DFT results

transition-state theory on rev-vdW-DF2//r2SCAN+rVV10 run on pristine (100) surface of TiN, tricarbonyl(1,3-cyclohexadiene)ruthenium adsorbed on a full inhibitor layer of trimethoxy(propyl)silane (bound by Si(nPr)(OMe)3 → SiC5H13O2* + CH3O*; 1.7 per nm²), less one molecule per cell,, 1.78 nm² cell (remark: not checked against measurements; with estimated vibrations) finished: base-10 logarithm of the rate constant for desorption of the intact molecule in s⁻¹ at 150 °C = 11.9